Calculated properties

Task: estimate the r2SCAN ΔSCF on r2SCAN+rVV10 geometries result for an O atom (in C4H10InO3; bonded to O and In; accepting an H bond from O) of the adsorbed product of the step O-InEt2* + O3 → O-InEt(OOOEt)* (earlier: InEt3 binds at O-H and loses Et as C2H6) on α-cristobalite SiO₂(101) surface with 4.9 single silanol groups per nm² (coverage = 0.61/nm2) (remark: its lab check passed, but had no case like this; the product may have lower forms).
Answer: core-level O 1s binding energy (from the vacuum level of the adsorbate-free surface, calibrated to one measured line) 537.78 eV, core-level O 1s binding-energy shift (relative to the substrate's own line) -0.20 eV, initial-state part of the O 1s shift (relative to the substrate's own line) 0.64 eV and final-state (screening) part of the O 1s shift (relative to the substrate's own line) -0.84 eV

Task: estimate the r2SCAN ΔSCF on r2SCAN+rVV10 geometries result for a surface O atom (bonded to H and 2 Al, and to Al of the adsorbate; donating 2 H bonds to O; level with the adsorbate-free surface's top heavy atom; one of 2 alike) beside the adsorbed product of the step O-AlMeCl* + O3 → O-AlCl(OOOMe)* (earlier: AlMe2Cl monomer binds at O-H and loses Me as CH4) on (0001)-oriented α-Al₂O₃ with its surface hydroxylated to 15.3 bridging OH per nm² (coverage = 0.73/nm2) (remark: its lab check passed, but had no case like this; the product may have lower forms).
Answer: core-level O 1s binding energy (from the vacuum level of the adsorbate-free surface, calibrated to one measured line) 536.49 eV, core-level O 1s binding-energy shift (relative to the substrate's own line) 2.25 eV, initial-state part of the O 1s shift (relative to the substrate's own line) 1.62 eV and final-state (screening) part of the O 1s shift (relative to the substrate's own line) 0.63 eV